Computed values

When O-vacancy defect in an a-Ga-Zn-O film composition of Ga:Zn = 1:1 (atomic) (Fermi level at the conduction band minimum (CBM), statistics over 32 possible electron trap sites) is calculated with r²SCAN (remark: a learned potential made the glass; not checked against measurements), the fraction of sites for which q = 0 is the stable charge state is 56 % and the fraction of sites for which q = +2 is the stable charge state is 44 %.